With PBEsol + dilute-defect thermodynamics, we obtain for ZrSi2 [Cmcm] (0.2 at.% excess Zr) (remark: the same calculation in r2SCAN missed its lab check on diffusion in compounds; a lower path may exist) an effective activation energy at 300 °C of diffusion by the Zr vacancy, formation plus migration (along a) of 8.53 eV, an effective activation energy at 300 °C of diffusion by the Si antisite-vacancy pair, formation plus migration (along a) of 11.50 eV, an effective activation energy at 300 °C of diffusion by the Zr antisite-vacancy pair, formation plus migration (along a) of 2.26 eV, an effective activation energy at 300 °C of diffusion by the divacancy, formation plus migration (along a) of 5.99 eV and an effective activation energy at 300 °C of diffusion by the Zr interstitial, formation plus migration (along a) of 4.63 eV.

Calculations on ZrAl [Cmcm, No. 63] (0.2 at.% excess Al) with PBEsol + dilute-defect thermodynamics (remark: the same calculation in r2SCAN missed its lab check on diffusion in compounds) yield an effective activation energy at 300 °C of diffusion by the Zr vacancy, formation plus migration (along b) of 4.24 eV, an effective activation energy at 300 °C of diffusion by the Al interstitial, formation plus migration (along b) of 3.46 eV and an effective activation energy at 300 °C of diffusion by the Zr interstitial, formation plus migration (along b) of 5.00 eV.

With RPBE + dilute-defect thermodynamics, we obtain for ZrSi [Cmcm, No. 63] (0.2 at.% excess Si) (remark: the same calculation in r2SCAN missed its lab check on diffusion in compounds; a lower path may exist) an effective activation energy at 300 °C of diffusion by the Zr vacancy, formation plus migration (along a) of 3.83 eV, an effective activation energy at 300 °C of diffusion by the Si antisite-vacancy pair, formation plus migration (along a) of 3.06 eV and an effective activation energy at 300 °C of diffusion by the Zr interstitial, formation plus migration (along a) of 10.58 eV.